Sb₄SSeTe₄ [No. 8] / r²SCAN+D3(BJ) / formation energy per atom: -0.2 eV/atom
Cu₆Zn₅Al [No. 65] / HSE06 (remark: doubtful: it includes the strain energy of another functional's geometry) / formation energy per atom: -0.1 eV/atom
TiPtSi₂ [No. 31] / r2SCAN / formation energy per atom: -0.6 eV/atom
Y₄Ru₄Ga [No. 12] / MACE-MPA-0 (machine-learned potential) / formation energy per atom: -0.4 eV/atom
V4Co3Os [Im-3m] / OFR2 (remark: doubtful: it includes the strain energy of another functional's geometry) / formation energy per atom: -0.2 eV/atom
Y₅RhAu₄ [No. 123] / SOGGA (remark: doubtful: it includes the strain energy of another functional's geometry) / formation energy per atom: -0.8 eV/atom
Ru₂NiAl₂ [No. 107] / HSE06 (remark: doubtful: it includes the strain energy of another functional's geometry) / formation energy per atom: -0.5 eV/atom
SnPt₂Se₆ [No. 162] / r²SCAN+D3(BJ) / formation energy per atom: -0.5 eV/atom